DFT results

We ran r2SCAN+rVV10//rev-vdW-DF2 on the reaction Zn(C2H5)Cl* → Zn(C2H5)* + Cl* on Co(0001) (remark: the same calculation in rev-vdW-DF2 missed its lab check; no saddle, as the path falls straight to the products; a reactant or product has no intact minimum) and found that its top of the proposed energy profile, with the gas-phase reactant as the zero of energy is -1.99 eV. When the gas-phase dissociation InMe2(PH3)⁺ → InMe(PH3) + CH3⁺ is calculated with ωB97M-V//ωB97X-D3(BJ) (remark: not checked against measurements), the ΔE$_{diss}$(0 K) is 5.69 eV.